| Compound | Space group | System | Method | Remark | Result | observed |
|---|---|---|---|---|---|---|
| Mn2Fe6GeAs7 | Pm, monoclinic | - | r²SCAN | - | volume 15 Å³ per atom | - |
| Ge3Se4 | C2/m | - | r2SCAN+rVV10 | - | theoretical band gap 0.0 eV | - |
| CaMnO4 | I41/amd | ion: H, by: interstitial, directions: 3 | a learned potential (on structures that it relaxed and DFT didn't) | - | migration barrier for interstitial H in all three directions, by a learned potential 0.49 eV | - |
| NaLiB12C2 | Imma, orthorhombic | - | r²SCAN | - | net magnetic moment 0.0 μB per atom | - |
| Rb6Cu3Mn2TaSe4S8 | Fddd, orthorhombic | - | r²SCAN | - | volume 28 Å³ per atom | - |
| Ta5SeS | I4mm, tetragonal | - | r2SCAN+D4 | - | shear modulus 51 GPa; Young's modulus 128 GPa | - |
| HfTaC | P3m1, trigonal | - | r²SCAN | - | density 13.79 g/cm³; energy above competing phases 78 meV/atom; cohesive energy 7.99 eV/atom; states at Fermi level 0.77 per eV per atom | - |
| Ac6PtI10 | P-1 | - | HSE06 | - | theoretical band gap 0.7 eV | - |
| YScO3 (yttrium scandate) | Ibca, orthorhombic | - | HSE06 | - | theoretical least direct gap 5.66 eV; theoretical band gap with spin-orbit coupling 5.64 eV; density 4.53 g/cm³; energy above competing phases 38 meV/atom | YScO3 (perovskite, Pnma): density = 4.931 g/cm³ (from unit-cell volume); YScO3 (phase not stated): band gap = 5.8 eV (film, co-sputtered on Ge) |
| KPaHf2N4 | R3m, rhombohedral | - | r²SCAN | - | volume 14 Å³ per atom | - |
| AgCu2AsS4 | Pmn2_1, orthorhombic | - | HSE06 | - | formation energy -0.3 eV per atom | - |
| Ta2PdAl3 | P6_3/mmc, hexagonal | - | r²SCAN | - | density 9.90 g/cm³; energy above competing phases -49 meV/atom; cohesive energy 5.69 eV/atom; states at Fermi level 0.29 per eV per atom | - |
| Ba2Sc2O5 | I4/mmm, tetragonal | - | a learned potential, on a structure that the potential relaxed and DFT didn't | - | volume by a learned potential, on a structure that it relaxed and DFT didn't 16.01 Å³ per atom; formation energy by a learned potential, on a structure that it relaxed and DFT didn't -3.493 eV per atom; energy above rivals by a learned potential, on a structure that it relaxed and DFT didn't 55 meV per atom | - |
| SmInO3 | Pnma, orthorhombic | H interstitial | r2SCAN, against HSE06's band edges | 4f levels left out | defect's donor level, below the conduction-band bottom 0.38 eV; defect's acceptor level, above the valence-band top 3.86 eV; defect's deepest level, from the nearer band edge 0.38 eV; formation energy of interstitial H⁺ at the valence-band top, from H2 gas -1.62 eV | - |
| Sr3GeO5 | R3m, rhombohedral | - | r2SCAN+rVV10 | - | bulk modulus 92 GPa | - |
| TiFeSb | F-43m, cubic | - | r²SCAN | - | largest atomic moment 2.04 μB; magnetisation 0.21 T; size of the spin polarisation at Fermi level 84 % | - |